Q: What does r²SCAN+rVV10 give for tetragonal Hf<sub>0.5</sub>Zr<sub>0.5</sub>O<sub>2</sub> (P42/nmc) (in-plane lattice fixed to the polar phase's (101) plane at -1% biaxial strain, most stable orientation of this phase, one Hf<sub>16</sub>Zr<sub>16</sub>O<sub>64</sub> special quasirandom structure)?
A: The density is 8.411 g cm⁻³ and the effective polar optical phonon frequency is 199 1/cm.

Q: What does rev-vdW-DF2 give for solid Os3(C5HF6N2)(CO)10H (C5HF6N2 has SMILES FC(F)(F)c1cc(C(F)(F)F)[n-]n1) (crystal of discrete molecules packed in P21/c, 4 f.u. in the primitive cell)?
A: The density is 3.279 g cm⁻³ and the unit-cell length along the unique axis is 7.582 Å.

Q: What does r²SCAN+rVV10 give for tetragonal P42/nmc ZrO<sub>2</sub> with Ca substituting 3.12% of the cation sites and charge-compensating vacancies on 1.56% of the O sites (in-plane lattice fixed to the polar phase's (001) plane at -3% biaxial strain, most stable orientation of this phase, one Zr<sub>31</sub>CaO<sub>63</sub> special quasirandom structure)?
A: The density is 6.113 g cm⁻³ and the effective polar optical phonon frequency is 245 1/cm.

Task: estimate the r²SCAN+rVV10 result for Si-doped m-HfO<sub>2</sub> (space group P21/c), 6.25 cat.% Si, with uncompensated O vacancies at 1.56% of O sites (σ = 0, single SQS configuration, Hf<sub>30</sub>Si<sub>2</sub>O<sub>63</sub>).
Answer: density 9.795 g cm⁻³ and effective polar optical phonon frequency 345 1/cm

Q: What does PBEsol give for antisite disorder in PdAl (P213) (long-range order parameter 0.00, where 1 is ordered and 0 random) (remark: the lattice partly rebuilt itself on relaxing; a cell changed shape, which a film might not allow)?
A: The density is 7.42 g cm⁻³ and the volumetric strain with respect to the ideal crystal with an equal number of sites (error bar of at least 0.5 percentage points) is 4.8 %.

Task: estimate the PBEsol result for a random distribution of nitrogen vacancies in TaN (P-6m2, hexagonal) (concentration 6% on the nitrogen sublattice, 2.9 per 100 sites overall).
Answer: density 15.2 g cm⁻³ and volumetric strain with respect to the ideal crystal with an equal number of sites (error bar of at least 0.5 percentage points) -0.2 %

Task: estimate the r²SCAN+rVV10 result for tetragonal (P42/nmc) Hf0.5Zr0.5O2 with V on 12.5% of the cation sites and compensating vacancies on 3.12% of the cation sites (stress-free, one quasi-random Zr14Hf13V4O64 cell) (remark: the tetragonal cell is distorted, and is tetragonal only on average).
Answer: density 7.486 g cm⁻³ and effective polar optical phonon frequency 273 1/cm

Q: What does rev-vdW-DF2 give for solid W(C9H14Si)(CO)3 (C9H14Si has SMILES C[Si](C)(C)c1ccccc1) (hypothetical molecular crystal, P-1, primitive cell containing 2 f.u., structure prototype: the Mo analog)?
A: The density is 2.068 g cm⁻³.

Q: What does rev-vdW-DF2 give for solid Ga2(C5H8N3)2(Me)4 (C5H8N3 has SMILES C1CN2CC[N-]C2=N1) (molecular crystal, space group P-1, 2 formula units per primitive cell, hypothetical packing copied from the Al analogue, an ordered model of a disordered crystal)?
A: The density is 1.602 g cm⁻³.

Q: What does r²SCAN+rVV10 give for Ti-substituted Pca2₁ Hf<sub>0.5</sub>Zr<sub>0.5</sub>O<sub>2</sub>, 6.25% of cation sites ((111) film, +3% biaxial strain, one Hf<sub>15</sub>Zr<sub>15</sub>Ti<sub>2</sub>O<sub>64</sub> SQS)?
A: The density is 7.787 g cm⁻³ and the effective polar optical phonon frequency is 239 1/cm.

Task: estimate the r²SCAN+rVV10 result for anion-doped polar o-Hf<sub>0.5</sub>Zr<sub>0.5</sub>O<sub>2</sub> with 3.12% of the anion sites occupied by N and 1.56% of the O sites vacant as charge compensation (σ = 0, single SQS configuration, Hf<sub>16</sub>Zr<sub>16</sub>O<sub>61</sub>N<sub>2</sub>).
Answer: density 8.213 g cm⁻³ and effective polar optical phonon frequency 312 1/cm

Task: estimate the r²SCAN+rVV10 result for wurtzite AlN with Sc on 33.3% of the cation sites ((0001) film at -2% biaxial strain, one quasi-random Al32Sc16N48 cell).
Answer: density 3.448 g cm⁻³, effective polar phonon frequency normal to the c axis 631 1/cm and effective frequency of polar phonons polarized along c 537 1/cm